formula, space group, case, theory, remark, magnetic moment [μB/atom]
NiPtCo2, I4/mmm, -, LDA (VWN), -, 1.13
Ti2BaKO6, Fm-3m, -, HSE06, -, 0.10
Al3Fe2Ca, P4/mmm, "[110], [001] shear strain component = +3.38%", MS2, -, 0.70
GaNi2Pd, P4/mmm, +0.8% isotropic strain within the (110) plane, AM05, -, 0.18
PdCo4, C2/m, -, PBEsol, -, 1.41
TaCo2Al2, Fmmm, -, rev-vdW-DF2, -, 0.53
NiCu2SiO4, P2/m, "+1.6% [001] uniaxial strain, lateral dimensions fixed", HLE17, -, 0.25
Fe4TiSc, F-43m, -, r2SCAN, doubtful, 1.14
Zn3Pd2Ti, P4mm, -, LDA (VWN), -, 0.08
Sc6CuP2, P-62m, -, optB88-vdW, -, 0.00
CoRhCaP2, I-4m2, "[110], [001] shear strain component = +3%", r2SCAN, -, 0.24
Mn2AlB2 MAB phase, Cmmm, -2% uniaxial strain along [100], r2SCAN+rVV10, -, 0.19
AlNi7, I4/mmm, -0.75% isotropic strain within the (100) plane, HSE06, -, 0.62
MoHfSe4, C2/m, -, PBEsol+SOC, -, 0.10
Hf2Zr2TiCrN6, C2, -, r2SCAN+SOC, not the ground state, 0.26
Ag4NiCo, P4/mmm, -, LDA, -, 0.29
Mn5SbAs4, Immm, -, PBEsol+SOC, -, 1.89
Tm2In, P63/mmc, -, HISS, "doubtful: the cells may be in different spin or electronic states, so their differences needn't come from the stated change", 0.93
RuLaBa2O6, R-3, -0.75% isotropic strain within the (0001) plane, HISS, not the ground state, 0.30
NiCu2Al, P4/mmm, on the lattice of TiCu2Al, r2SCAN, -, 0.00
GaCoMg, I4mm, -, rMGGAC, -, 0.33
BaSrCoNiO6, F-43m, -, PBEsol, -, 0.36
MnSrF6, R-3m, -, r2SCAN+rVV10, -, 0.38
VInCaF6, P312, -, PBEsol+SOC, -, 0.22